Simulation summary

When 2H delafossite CuGaO₂ (-1% biaxial strain in the (0001) plane) is calculated with PBE, the static dielectric constant is 10.5.
We ran PBEsol on Sc₄InN₅ (space group R3̄m, rhombohedral) (+1.5% biaxial strain in the (0001) plane) and found that its strain normal to the (0001) plane is -0.746 %.
When PbBr₂ (space group Cmce, orthorhombic) (+1% biaxial strain in the (001) plane) is calculated with r2SCAN+rVV10, the energy relative to the unstrained cell is 0.593 meV/atom and the mean in-plane stress, positive in tension is 0.283 GPa.
When TaNbO₄ (space group Pmmm, orthorhombic) (+1% uniaxial strain along [010], other dimensions held) is calculated with r2SCAN, the calculated band gap is 0.00 eV.
We ran LDA on W₂TiVSe₈ (space group Cmm2, orthorhombic) and found that its density of states within about 0.4 eV of the Fermi level is 0.659 states/eV per atom.
When LaMnGe2O7 (space group Cmme) is calculated with PBE+U, the formation energy is -2.54 eV per atom.
We ran PBE on theta-Al2O3 (space group C2/m) (-1.6% biaxial strain in the (001) plane) and found that its hole mass (harmonic mean over directions) is 4.233 m_e, its energy relative to the unstrained cell is 5.919 meV/atom and its mean in-plane stress, positive in tension is -6.127 GPa.
When NiAs-type PtPb (+0.5% biaxial strain in the (10-10) plane) is calculated with PBE, the density of states within about 0.2 eV of the Fermi level is 0.525 states/eV per atom, the mean Fermi velocity is 7.424 10⁵ m/s, the energy relative to the unstrained cell is 0.473 meV/atom and the mean in-plane stress, positive in tension is 0.644 GPa.
When α-PbF₂ is calculated with vdW-DF-cx, the hole mass (harmonic mean over directions) is 1.614 m_e.
We ran PBEsol on Ce₂TeS (space group P4/mmm, tetragonal) (+1% biaxial strain in the (100) plane, other dimensions held) and found that its mean distance to the nearest neighbour is 2.994 Å, its shortest distance from S to its first shell of neighbours is 2.994 Å and its longest distance from S to its first shell of neighbours is 3.013 Å.
We ran PBE on Mn₄Cd₉In (space group Cmcm, orthorhombic) and found that its formation energy is 0.21 eV per atom.
When Bi2Te3-type In2Te3 (space group R-3m) (+2.4% biaxial strain in the (0001) plane, other dimensions held) is calculated with r2SCAN+D3(BJ), the density of states within about 0.2 eV of the Fermi level is 0.232 states/eV per atom.